Formula, Space group, Theory, Result
Ti5Ni4Zn, "P4/mmm, no. 123", DFT (r2SCAN), minimum titanium–nickel bond distance d_min 2.50 Å; minimum titanium–zinc bond distance d_min 2.78 Å
CaPt3Ge2, C2/m, DFT (r2SCAN), minimum platinum–germanium bond distance d_min 2.42 Å; minimum calcium–germanium bond distance d_min 3.07 Å; minimum calcium–platinum bond distance d_min 3.13 Å
CoPtSb6, "C2/m, no. 12", r2SCAN+rVV10, minimum cobalt–antimony bond distance d_min 2.53 Å; minimum platinum–antimony bond distance d_min 2.65 Å
Mg5Zr, "C2/m, no. 12", DFT (r2SCAN), dNN(Mg–Mg) 3.11 Å; dNN(Zr–Zr) 3.11 Å
PaPuSe4, "P4/mmm, no. 123", r2SCAN+rVV10, minimum protactinium–selenium bond distance d_min 2.92 Å; minimum plutonium–selenium bond distance d_min 2.98 Å
MgRu4Sb12, "Im-3, no. 204", DFT (r2SCAN), minimum ruthenium–antimony bond distance d_min 2.63 Å; minimum magnesium–antimony bond distance d_min 3.48 Å
V2Ir3Al, "P4/mmm, no. 123", DFT (r2SCAN), minimum iridium–aluminum bond distance d_min 2.59 Å; minimum vanadium–iridium bond distance d_min 2.64 Å
Ba2Ca2BiPO, "I4mm, no. 107", r2SCAN+rVV10, minimum calcium–oxygen bond distance d_min 2.39 Å; minimum barium–oxygen bond distance d_min 2.65 Å; minimum calcium–phosphorus bond distance d_min 3.12 Å; minimum calcium–bismuth bond distance d_min 3.34 Å
Co3Ni, "Pmmn, no. 59", DFT (r2SCAN), dNN(Co–Co) 2.45 Å; minimum cobalt–nickel bond distance d_min 2.46 Å
LaFeIrGe2, "I-4m2, no. 119", DFT (r2SCAN), minimum iron–germanium bond distance d_min 2.47 Å; minimum iridium–germanium bond distance d_min 2.47 Å; minimum lanthanum–germanium bond distance d_min 3.25 Å
SrLa3Cu2O8, "Amm2, no. 38", DFT (r2SCAN), minimum copper–oxygen bond distance d_min 1.88 Å; minimum lanthanum–oxygen bond distance d_min 2.28 Å; minimum strontium–oxygen bond distance d_min 2.53 Å
Tl2SmTbS4, "P2/m, no. 10", r2SCAN+rVV10, minimum terbium–sulfur bond distance d_min 2.76 Å; minimum samarium–sulfur bond distance d_min 2.80 Å; minimum thallium–sulfur bond distance d_min 3.20 Å
RhPd6Au, "P4/mmm, no. 123", DFT (r2SCAN), dNN(Pd–Pd) 2.74 Å; minimum rhodium–palladium bond distance d_min 2.74 Å; minimum palladium–gold bond distance d_min 2.78 Å
K2Mn3Br8, "C2/m, no. 12", r2SCAN+U+rVV10, minimum manganese–bromine bond distance d_min 2.65 Å; minimum potassium–bromine bond distance d_min 3.19 Å
BiMg2ScO6, "R3, no. 146", DFT (r2SCAN), minimum magnesium–oxygen bond distance d_min 2.04 Å; minimum scandium–oxygen bond distance d_min 2.06 Å; minimum bismuth–oxygen bond distance d_min 2.08 Å
MoCr3Ga2C2, P3m1, DFT (r2SCAN), minimum chromium–carbon bond distance d_min 2.00 Å; minimum molybdenum–carbon bond distance d_min 2.13 Å; minimum chromium–gallium bond distance d_min 2.69 Å
C4H4ON2S, P-1, r2SCAN+rVV10, minimum hydrogen–nitrogen bond distance d_min 1.03 Å; minimum carbon–hydrogen bond distance d_min 1.08 Å; minimum carbon–oxygen bond distance d_min 1.24 Å; minimum carbon–nitrogen bond distance d_min 1.35 Å; minimum carbon–sulfur bond distance d_min 1.68 Å
Cr3TaS8, "R-3m, no. 166", DFT (r2SCAN), minimum chromium–sulfur bond distance d_min 2.37 Å; minimum tantalum–sulfur bond distance d_min 2.44 Å
Ca2Ir3Si5, "C2/c, no. 15", DFT (r2SCAN), minimum iridium–silicon bond distance d_min 2.35 Å; minimum calcium–silicon bond distance d_min 2.99 Å
YZr3Al8, "P3m1, no. 156", DFT (r2SCAN), dNN(Al–Al) 2.60 Å; minimum zirconium–aluminum bond distance d_min 3.11 Å; minimum yttrium–aluminum bond distance d_min 3.13 Å
Sr2CaCu2O4Cl2, "I4/mmm, no. 139", DFT (r2SCAN), minimum copper–oxygen bond distance d_min 1.95 Å; minimum calcium–oxygen bond distance d_min 2.50 Å; minimum strontium–oxygen bond distance d_min 2.59 Å; minimum copper–chlorine bond distance d_min 2.97 Å
Co2FePaO6, R3, r2SCAN+U, minimum cobalt–oxygen bond distance d_min 2.00 Å; minimum iron–oxygen bond distance d_min 2.00 Å; minimum protactinium–oxygen bond distance d_min 2.15 Å
InRhBr6, "C2, no. 5", r2SCAN+rVV10, minimum rhodium–bromine bond distance d_min 2.49 Å; minimum indium–bromine bond distance d_min 2.67 Å
Zr7Ag, "Fm-3m, no. 225", DFT (r2SCAN), minimum zirconium–silver bond distance d_min 3.16 Å; dNN(Zr–Zr) 3.16 Å